GaTaO4 (space group Cmmm)
functional: r2SCAN
E_form: -2.66 eV per atom

cubic antiperovskite Ca3SnO
functional: r2SCAN
E_form: -1.81 eV per atom

Hf2AlC MAX phase (space group P63/mmc)
functional: r2SCAN
E_form: -0.78 eV per atom

NdZn4Ge (space group P-6m2)
functional: r2SCAN
E_form: -0.27 eV per atom

MgCd2As2 (space group I4_1/acd)
functional: r2SCAN
E_form: -0.38 eV per atom

YAgSe2 (space group P3m1)
functional: r2SCAN
E_form: -1.42 eV per atom

Mn7FeNO17 (space group P1)
functional: r2SCAN+U
E_form: -1.64 eV per atom

CsNaY2In(O2)F9 (space group Amm2)
functional: r2SCAN+rVV10
E_form: -3.37 eV per atom

K2SiS4 (space group P-1)
functional: r2SCAN
E_form: -1.11 eV per atom

Sn(PO4)F (space group Pnma)
functional: r2SCAN+rVV10
E_form: -2.34 eV per atom

Ir6Sn5Bi (space group P-6)
functional: r2SCAN
E_form: -0.12 eV per atom

YCu2ScO4 (space group R-3m)
functional: r2SCAN
E_form: -2.56 eV per atom

ordered InSb0.25As0.75 (space group P-43m)
functional: r2SCAN+rVV10
E_form: -0.30 eV per atom

Be4GeTe5 (space group P3m1)
functional: HSEsol
E_form: -0.37 eV per atom

Lu2CN (space group P4/mmm)
functional: r2SCAN
E_form: -1.13 eV per atom

CuAl3Se (space group R-3m)
functional: PBEsol
E_form: -0.28 eV per atom